Computed values

According to rVV10, H2CoO2 in C2/m has a mass density of 3.773 g/cc, an average nearest-neighbor distance of 1.202 Å, a cell length a of 5.669 Å, a length of lattice vector b of 3.153 Å, a unit-cell edge length c of 4.578 Å and an angle β between the conventional lattice vectors a and c of 90.96 deg. Experiment gives H2CoO2 (β, C6 type, P-3m1) a density of 3.81 g/cm³.
At the DFT-PBE level, LiF₂H in R3̄m (-2% equibiaxial strain in (0001)) shows a strain perpendicular to the (0001) plane of 0.559 %.